[DFT (LDA)] Mg/Si co-substituted wurtzite AlN with cation-site fractions of 16.7% Mg and 16.7% Si, (0001)-oriented film at +1% biaxial strain, single Al32Mg8Si8N48 special quasirandom structure, monodomain (remark: not checked against measurements): stiffness coefficient C11 = 348 GPa, stiffness coefficient C12 = 123 GPa, stiffness coefficient C13 = 109 GPa, stiffness coefficient C33 = 308 GPa, stiffness coefficient C44 = 111 GPa
[HSE06-D3(BJ)//r2SCAN+rVV10] ZnF2 (110) surface, reaction Zn(OCH3)* + F* + CH3OH(g) → Zn(OCH3)2* + HF(g) at a top Zn atom (originally bonded to 5 F), 1.65 nm² surface cell (remark: not checked against measurements): ΔE_uptake of the ligand = 0.18 eV